Computed values

Compound	Space group	System	Method	Remark	Theoretical bandgap energy [eV]	observed
Ag2Rh5Mn	No. 139	on the lattice of MnRh5Cu2	HSE06	-	0.00	-
GdSbSO2	No. 8	-	SCAN0	-	3.21	-
trigonal BaSi2	P-3m1	+0.8% uniaxial strain along [11-20]	GGA-PBEsol	-	0.00	unstrained BaSi2 (orthorhombic): band gap 1.3 eV (polycrystal, resistivity vs temperature)
MnPb4Se2Te3	No. 107	-	PBEsol+U	not the ground state	0.38	-